Task: estimate the r2SCAN+rVV10 result for tetragonal Sc2Pr2BaO7 (space group P42/mnm, #136).
Answer: energy of the next band above the CBM at the same k-point, relative to the CBM 0.03 eV, minimum splitting between the top two valence bands near the VBM 0.00 eV, hole effective mass in the lightest direction 6.79 m_0, m_h* along the heaviest direction 8.32 m_0, splitting between the spin-up and spin-down valence band maxima 0.00 eV and splitting between the top two valence bands at the VBM 0.16 eV

Q: What does r2SCAN+rVV10 give for monoclinic Mg9Zn2O11HF (space group P2/m, #10)?
A: The energy of the next band above the CBM at the same k-point, relative to the CBM is 0.25 eV, the minimum splitting between the top two valence bands near the VBM is 0.00 eV, the hole effective mass in the lightest direction is 2.17 m_0, the splitting between the spin-up and spin-down valence band maxima is 0.00 eV and the splitting between the top two valence bands at the VBM is 0.00 eV.

Q: What does r2SCAN+rVV10 give for rhombohedral GeAs2O7 (space group R-3c, #167)?
A: The energy of the next band above the CBM at the same k-point, relative to the CBM is 1.51 eV, the minimum splitting between the top two valence bands near the VBM is 0.00 eV, the hole effective mass in the lightest direction is 4.81 m_0, the m_h* along the heaviest direction is 5.36 m_0, the splitting between the spin-up and spin-down valence band maxima is 0.00 eV and the splitting between the top two valence bands at the VBM is 0.00 eV.

Task: estimate the r2SCAN+rVV10 result for MgC2 (space group P42/mnm).
Answer: energy of the next band above the CBM at the same k-point, relative to the CBM 2.90 eV, minimum splitting between the top two valence bands near the VBM 0.00 eV, hole effective mass in the lightest direction 1.15 m_0, m_h* along the heaviest direction 1.74 m_0, splitting between the spin-up and spin-down valence band maxima 0.00 eV and splitting between the top two valence bands at the VBM 0.00 eV